r²SCAN run on Bi2 Er1 Ni1 (space group No. 129) (remark: 4f levels left out) finished: calculated Eg = 0.00 eV
r²SCAN run on CO2 (space group Pa-3) finished: mass per unit volume = 1.68 g cm⁻³, ΔE vs. competing phases = -216 meV/atom, cohesion energy = 5.80 eV atom⁻¹; vs experiment: density 1564 kg/m³ (solid, 194.25 K, solid at equilibrium with its vapour)
r²SCAN run on NaLiSr2H6 (space group P21/c) finished: mass per unit volume = 2.61 g cm⁻³, ΔE vs. competing phases = 54 meV/atom, cohesion energy = 2.53 eV atom⁻¹
r²SCAN run on Na2 O3 Pt2 (space group No. 92) finished: mass per unit volume = 8.13 g cm⁻³, ΔE vs. competing phases = 200 meV/atom, cohesion energy = 4.09 eV atom⁻¹
HSE06+D3 run on Be2 P2 Se6 (space group No. 2) finished: magnetization M = 0.00 μB per atom
r²SCAN run on LiPbF3 (space group Amm2), (010) surface finished: specific surface energy = 0.44 J m-2
r²SCAN+rVV10 run on Mo2Zn3B2 (space group Cmmm) finished: atomic volume = 11.7 A^3/atom
r²SCAN run on Li2 Pb1 Pd1(110) surface (space group No. 216) finished: electron work function = 3.85 eV